{"compound": "In5 cluster on Ag(111)", "system": "lowest flat-lying form", "method": "r2SCAN+rVV10", "shortest In-In internuclear distance in the cluster [Å]": 3.00, "distance to the nearest surface Ag atom [Å]": 2.80, "total Bader charge of the cluster [e]": 0.92, "net spin magnetisation of the cluster by Hirshfeld partitioning [μ_B]": 0.0, "binding energy of the cluster to the surface, relative to the free cluster in the same frozen geometry (positive if bound) [eV]": 6.93}
{"compound": "In_3 on clean TaC(100)", "system": "lowest flat-lying form", "method": "r2SCAN+rVV10", "shortest In-In internuclear distance in the cluster [Å]": 3.16, "distance to the nearest surface C atom [Å]": 2.38, "total Bader charge of the cluster [e]": 0.34, "net spin magnetisation of the cluster by Hirshfeld partitioning [μ_B]": 0.0, "binding energy of the cluster to the surface, relative to the free cluster in the same frozen geometry (positive if bound) [eV]": 5.41}
{"compound": "In_5 on clean GaAs(110)", "system": "lowest flat-lying form", "method": "r2SCAN+rVV10", "remark": "the program warned about an electronic state; the flat form isn't level", "shortest In-In internuclear distance in the cluster [Å]": 3.04, "distance to the nearest surface Ga atom [Å]": 2.79, "total Bader charge of the cluster [e]": 1.38, "net spin magnetisation of the cluster by Hirshfeld partitioning [μ_B]": 0.6, "binding energy of the cluster to the surface, relative to the free cluster in the same frozen geometry (positive if bound) [eV]": 5.82}